Simulation summary

HfCo6Be6 in C2/m was studied in r2SCAN meta-GGA, where its max. atomic moment equals 1.68 Bohr magnetons, its volume magnetization μ0M equals 0.74 T, its magnitude of the spin polarisation P at the Fermi energy equals 26 % and its ferromagnetic stabilization energy relative to the lowest competing magnetic order equals 41 meV per magnetic atom.
Within r2SCAN meta-GGA, Li2FeN2 in Ibam is found to have a bulk elastic modulus of 84 GPa.
Within r²SCAN+rVV10, KNbV2O8 in R-3m is found to have a formation energy per atom of -2.61 eV per atom.
Within PBE0, Mg(IO3)2 in P21 is found to have a magnetic moment of 0.00 μB/atom.
Within r²SCAN+rVV10, PbZnTeO6 in P4_2nm is found to have a formation energy per atom of -1.24 eV per atom.
Within r²SCAN+rVV10, Sc2ClF5 in P2/m is found to have a bulk elastic modulus of 42 GPa.
Sr2PdSb in Fm-3m was studied in r2SCAN meta-GGA, where its ρ equals 5.76 g cm⁻³, its energy relative to competing phases equals 202 meV per atom, its cohesive energy per atom equals 3.38 eV per atom and its density of states at the Fermi level equals 0.29 per eV per atom.
Within r2SCAN meta-GGA, CoSe in P-3m1 is found to have a ρ of 5.23 g cm⁻³, an energy relative to competing phases of 67 meV per atom and a cohesive energy per atom of 3.86 eV per atom. Measurements on CoSe (P63/mmc) find a cohesive energy of 721 kJ/mol (heats of formation). Measurements on CoSe (phase not stated) find a density of 7.65 g/cm³ (hexagonal).